Simulation summary

| crystal | system | functional | remark | ¹⁷O quadrupolar coupling constant C_Q [MHz] |
|---|---|---|---|---|
| amorphous InGaZnO4 (cooled at 270 K/ps) | O atom (bonded to 2 In and 2 Zn at 2.03 to 2.15 Å), defect-free, quenched sample 2 | HSE06 on r²SCAN geometries | such values missed their lab check; a learned potential made the glass | 4.52 |